- ScMg$_{3}$O$_{3}$N (P4/mmm): r2SCAN meta-GGA electron band mass 0.29 m_0
- K2ZrMoN4 (I-4): r2SCAN meta-GGA electron band mass 0.90 m_0
- Mg$_{2}$SnO$_{4}$ (magnesium orthostannate) (Pbam): r2SCAN meta-GGA electron band mass 0.34 m_0
- Mg2ScO2N (I4/mmm): r2SCAN meta-GGA electron band mass 0.30 m_0
- Ge$_{6}$HBr$_{5}$ (P3m1): r2SCAN meta-GGA electron band mass 0.17 m_0
- Ge$_{2}$Cl (P$\bar{3}$m1): r2SCAN+D4 electron band mass 0.12 m_0
- K2PbSnSb2 (P3m1): r2SCAN+rVV10 electron band mass 0.21 m_0
- ZnBaGeSe$_{4}$ (I222), carriers: electrons: HSE06 with spin-orbit coupling where it matters electron band mass 0.41 m_0
- CaGeN2 (Pna21): DFT (PBEsol) electron band mass 0.33 m_0
- SnTlSeCl (Pmmn): r2SCAN meta-GGA electron band mass 0.21 m_0
- PbSb$_{2}$S$_{4}$ (R$\bar{3}$m): r2SCAN meta-GGA electron band mass 0.27 m_0
- In$_{2}$CaP$_{2}$ (R$\bar{3}$m): r2SCAN meta-GGA electron band mass 0.28 m_0
- Ag2SrSiSe4 (I222): r2SCAN+rVV10 electron band mass 0.23 m_0
- YSbSiO$_{6}$ (P312): r2SCAN meta-GGA electron band mass 0.52 m_0
- GaZn$_{2}$AgTe$_{4}$ (I$\bar{4}$2m): r2SCAN+rVV10 electron band mass 0.11 m_0
- AlAsO$_{4}$ (aluminum arsenate) (Cmcm): r2SCAN meta-GGA electron band mass 0.42 m_0
- Rb$_{2}$TeI$_{6}$ (rubidium hexaiodotellurate) (Fm$\bar{3}$m): r2SCAN+rVV10 electron band mass 0.27 m_0
- SnSrN$_{2}$ (I$\bar{4}$2d): r2SCAN+rVV10 electron band mass 0.26 m_0
- CrSbS$_{3}$ (chromium antimony trisulfide) (Pnma): r2SCAN meta-GGA electron band mass 1.21 m_0
- gamma-triphosphorus pentanitride: r2SCAN meta-GGA electron band mass 1.02 m_0
- Mg$_{2}$BaSb$_{2}$ (P$\bar{3}$m1): r2SCAN+rVV10 electron band mass 0.36 m_0
- MgO (Pm-3m): r2SCAN meta-GGA electron band mass 0.32 m_0
- NaCdAs (Pnma): r2SCAN meta-GGA electron band mass 0.04 m_0
- Th$_{2}$PON (Amm2): r2SCAN meta-GGA electron band mass 0.53 m_0